First-principles data

| Compound | Case | Theory | E_HOMO [eV] | ε_LUMO (orbital may be diffuse) [eV] | Continuum solvation free energy ΔG_solv [kJ mol⁻¹] | Electric dipole moment μ (centre-of-mass origin) [D] |
|---|---|---|---|---|---|---|
| [Al(CHO2)(H2O)5]²⁺(aq) | octahedral, singlet, ligand bound by 1 carboxyl O; ligand, in any protonation state: formate | ωB97M-V/SMD//B3LYP-D4 with no outer waters | -11.047 | 0.317 | -1003.8 | 16.61 |